MACE-MPA-0 (machine-learned potential) run on PdAuSn2 (P-3m1), (11-20) surface, 8.3 Å film finished: surface energy γ = 0.7 J/m²
PBEsol run on TiO₂-II (Pbcn, No. 60), (001) surface plane, 7.3 Å slab finished: surface energy γ = 1.3 J/m² [expt.: TiO2 (rutile, P42/mnm): mean surface energy = 2.2 J/m² (anhydrous surface)]
PBE run on GeSiO₄ (P2₁/c, No. 14), (001) surface plane, 4.7 Å slab (remark: doubtful) finished: surface energy γ = 0.7 J/m²
PBE run on CoPtGeSi (P2₁, No. 4), (100) surface plane, 4.8 Å slab finished: surface energy γ = 0.7 J/m²